First-principles data

compound	space group	method	11 component of the elastic stiffness tensor in Voigt notation [GPa]	12 component of the elastic stiffness tensor in Voigt notation [GPa]	13 component of the elastic stiffness tensor in Voigt notation [GPa]	22 component of the elastic stiffness tensor in Voigt notation [GPa]	23 component of the elastic stiffness tensor in Voigt notation [GPa]	33 component of the elastic stiffness tensor in Voigt notation [GPa]
Mo2CoB2	Immm	r2SCAN	558	221	226	590	160	581